[r2SCAN+rVV10] BiGaAlSe4 (No. 126): m*_DOS (electrons) = 3.0 m_0, conduction band effective density of states Nc at 300 K = 1.3e+20 cm^-3, energy of the next conduction band above the lowest one = 0.00 eV, valence-band hole effective mass = 1.8 m_0, valence band DOS mass = 3.9 m_0, Nv at 300 K = 1.9e+20 cm^-3
[r²SCAN] Ti4CoNiP2 (No. 6): worst-axis ρ0λ = 27.8 ×10⁻¹⁶ Ω m²
[r²SCAN] In2GaSn3 (No. 12): small-sphere absorption in water over the 400–700 nm range = 4.0 μm²/μm³, small-sphere absorption in water over the 700–1350 nm range = 1.2 μm²/μm³
[r²SCAN] CaPd4 (Imma): real part ε1 of the complex permittivity for 633 nm light = -4.4, imaginary part of the relative permittivity at 633 nm = 18
[r2SCAN+U shifted to the HSE06 gap] Tl3MoF6 (R-3m): calculated onset energy in excess of the band gap Eg = 1.06 eV, lowest photon energy with direct absorption coefficient α_dir ≥ 10 μm⁻¹ = 4.26 eV, direct optical absorption coefficient α at λ = 589 nm = 0.10 per μm, maximum theoretical PV efficiency for a 0.5-micrometer-thick absorber (direct absorption only) = 6.9 %
[r²SCAN] Ra2BiIrO6 (No. 225): lightness (L*) = 59, a* coordinate in CIELAB color space = -1, CIELAB b* (+ yellow, − blue) = -7, chroma C* = 7
[r²SCAN] Ca4IrO6 (R-3c): per-atom electron population of the occupied Ir(5d) states = 6.8, occupied Ir 5d band center relative to the Fermi level = -3.85 eV, per-atom electron population of the occupied O(2p) states = 5.2, occupied O 2p band center relative to the Fermi level = -3.67 eV
[r²SCAN] Ir4Pt (No. 87): V/N = 14.4 A^3/atom
[r²SCAN] Ca8Pd2Ga (No. 8): size of the Ga NMR quadrupolar coupling CQ = 10.8 MHz, highest NQR transition frequency for Ga = 5.70 MHz
[r²SCAN] YZr3Fe8 (No. 160): saturation magnetization = 0.89 T, spin polarization P at the Fermi energy = -2 %
[r2SCAN+SOC] MoTe4Br (No. 2): spin splitting of the valence band = 0.00 meV, spin-splitting parameter α of the valence band = 0.00 eV Å, CB spin splitting = 0.00 meV, conduction band spin splitting parameter αc = 0.00 eV Å
[r²SCAN] Sc4SiC2Sb (No. 187), 121Sb Mössbauer resonance: isomeric shift of Sb referred to InSb = -0.88 mm/s, e²qQ for Sb = 16.05 mm/s, electric field gradient Vzz at Sb = -36.6 ×10²¹ V/m², η of the EFG at Sb = 0.00